Simulation summary

diamond cubic silicon [Fd-3m], pair made of Zn at a substitutional site and C at a substitutional site, charge -1, spin 1/2, about Cs symmetry, nucleus: Si with 4 Si at 2.36 to 2.37 Å, 3.88 Å from the atom with the most spin, mean of 2 alike by DD-PBE0 on HSE06 geometries (remark: the isotropic part lacks core polarization) -> ²⁹Si isotropic hyperfine coupling constant -7.08 MHz, axial component b of the ²⁹Si hyperfine tensor (A∥ = a + 2b) -2.41 MHz